Simulation summary

When a Se_O center in B-ditantalum pentoxide (8f Wyckoff site, 2 Ta neighbours, mean distance 1.92 Å) is calculated with HSE06, the dNN(Se–O) at q = +6 is 1.63 Å, the Se displacement from the ideal lattice site, charge state +6 is 1.48 Å, the dNN(Se–O) at q = +4 is 1.71 Å, the Se displacement from the ideal lattice site, charge state +4 is 1.35 Å, the dNN(Se–O) at q = +2 is 1.85 Å and the Se displacement from the ideal lattice site, charge state +2 is 0.85 Å.